{"compound": "Cr1 Cs1 S7 Sb2", "space_group": "C2, monoclinic", "system": "up-up-down spin configuration", "method": "SCAN0", "magnetic moment [μB/atom]": 0.09}
{"compound": "Al1 Lu3 O6", "space_group": "Cmc21, orthorhombic", "method": "GGA-PBEsol", "volume [Å³/atom]": 12.2}
{"compound": "Al4 Co2 Ir1", "space_group": "R-3m, rhombohedral", "system": "lattice fixed to that of Co2NiAl4", "method": "r²SCAN", "density of states within about 0.2 eV of the Fermi level [states/eV per atom]": 0.543, "shear modulus (Hill average) [GPa]": 112.4, "Young's modulus (Hill average) [GPa]": 285.9, "elastic constant C11 [GPa]": 386.8, "elastic constant C12 [GPa]": 141.1, "elastic constant C13 [GPa]": 118.5}
{"compound": "MnNi7", "space_group": "I4/mmm", "system": "on the lattice of MnFe7", "method": "GGA-PBEsol", "mean distance to the nearest neighbour [Å]": 2.390, "mean distance from the Ni site to its 8 nearest neighbours [Å]": 2.409}